Calculated properties

formula & symmetry & theory & site moments (Co) [μB] & site moments (Mn) [μB] \\
\hline
BaYCoMnO₅ & No. 6 & r2SCAN meta-GGA & -2.17 & 3.39 \\